DFT results

a Ga vacancy near the interface of Al2O3 on As-terminated In0.5Ga0.5As(001), 8.3 Å into the In0.5Ga0.5As from interface 1, the upper As-terminated (001) face of In0.5Ga0.5As against Al2O3, at a site bonded to 4 As; HSE06 (remark: one site in one model; one charge is only metastable; the defect moves or rebonds away from this site; not converged with the cell's size; a broken-symmetry spin state; this method missed its lab check); thermodynamic charge-state transition energy (0/-1) from the valence band top of In₀.₅Ga₀.₅As: 0.75 eV; depth of the (0/-1) level below the In₀.₅Ga₀.₅As conduction band minimum: -0.23 eV; E(0/-1) − E_V, with E_V of amorphous Al₂O₃: 4.81 eV; trap level (0/-1) below E_C of a-Al₂O₃: 0.63 eV